tetragonal Ba$_{7}$Sc$_{3}$N$_{2}$ (I4/mmm) was studied in r2SCAN, where its E$_{f}$ equals 0.14 eV per atom.